Computed values

GeSi₂O₆ [C2] by HSE06@PBE -> computed energy band gap 6.30 eV